WMo2S6, sheet; r2SCAN meta-GGA; ionization energy 6.1 eV
yttrium disilicide, (101̄1) slab, ~8 Å thick, outermost Si replaced by Ge; HSE06 hybrid DFT; work function 4.0 eV
La6CN2 in P-1, (110) surface, 6.2 Å film; HSE06 hybrid DFT; calculated band gap 0.0 eV
Ti2NSb in P63/mmc; HSE06 hybrid DFT (remark: doubtful: it includes the strain energy of another functional's geometry); formation energy -1.1 eV/atom
Hf₃Zr₂CN₄ in #160, neutral Hf vacancy defect (Vac_Hf) (site 3 of 3), 30-atom host supercell; DFT-LDA; density of states within about 0.4 eV of the Fermi level 0.219 states/eV per atom
NbW₂MoS₈ in #25; rev-vdW-DF2; lattice constant a 3.211 Å; lattice constant b 12.18 Å; lattice constant c 5.564 Å
Ti₃Ir in #225, neutral interstitial B (Bᵢ), 32-atom host supercell; mBEEF; density of states within about 0.4 eV of the Fermi level 1.296 states/eV per atom
NbS₂Br₂ in #12, 2D slab, 2 monolayers; MVS; ionization energy 6.0 eV
Ag₈In (001) surface in #139, 4.1 Å thick layer; DFT (PBEsol); surface energy 1.1 J/m2
Ta₅Mn in #65; r2SCAN meta-GGA (remark: doubtful: a missing or small moment may come from starting with too little spin, or none); formation energy 0.0 eV/atom
Hf₂Zr₂S₅Te₃ in #1; DFT-LDA; density of states within about 0.4 eV of the Fermi level 0.232 states/eV per atom
Li3CuCl4 in R3m; HISS; mean electron effective mass 0.48 m_e
CaGaI₃ (110) surface in #12, 12.9 Å thick layer; HSE06 hybrid DFT; calculated smallest direct gap 3.909 eV
Zr₃Rh₂PdAl₃ in #157; HSE06 hybrid DFT; density of states within about 0.4 eV of the Fermi level 0.364 states/eV per atom
Y₄SiPTe₂ in #10, neutral antisite Te on the Si sublattice (Te_Si), 32-atom host supercell; HSE06 hybrid DFT; density of states within about 0.4 eV of the Fermi level 0.284 states/eV per atom
InAlAsSb in P3m1, (11-20) surface, 8.6 Å film; HSE06 hybrid DFT; surface energy 0.4 J/m2
SiSn in #156, substitutional Pb impurity at the Sn site (Pb_Sn) (site 1 of 4), 1 of 16 replaced; r2SCAN meta-GGA; lattice constant a 4.256 Å; lattice constant c 13.92 Å; mean distance from the doped site to its 4 nearest neighbours 2.653 Å; change in volume per atom 0.536 %
Cs₂BiF₆ (101̄0) surface in #164, 5.6 Å thick layer; r2SCAN meta-GGA; surface energy 0.2 J/m2
ScTi₃Co₄Ni₄ in #8; r2SCAN meta-GGA (remark: doubtful: the cells may be in different spin or electronic states, so their differences needn't come from the stated change); energy of mixing from ScTi3Co8 and ScTi3Ni8 in the R3m structure -32.02 meV/atom
LaRh₄Ge₂ (100) surface in #136, 11.6 Å thick layer; DFT (PBEsol); density of states within about 0.2 eV of the Fermi level 0.674 states/eV per atom
tetragonal SrTiO3 in I4/mcm, Re substituting for Ti, 1 in 8; r2SCAN meta-GGA; lattice constant a 5.531 Å; lattice constant c 7.842 Å; mean distance from the doped site to its 6 nearest neighbours 1.978 Å; change in volume per atom 0.651 %
lead hafnate (010) surface in #11, 8.6 Å thick layer; LAK; electron affinity 2.1 eV
CaBi₂SnO₆ in #146, substitutional N impurity at the O site (N_O) (4-fold site), 1 of 18 replaced; r2SCAN meta-GGA (remark: doubtful: the cells may differ in a second way, such as a distortion that only some of them made, so their differences needn't come from the stated change); lattice constant c 14.93 Å; mean distance from the doped site to its 4 nearest neighbours 2.332 Å; change in volume per atom 1.788 %
Cs₂PoCl₂Br₄ (101) surface in #139, 18.8 Å thick layer; SCAN+rVV10; electron affinity 3.6 eV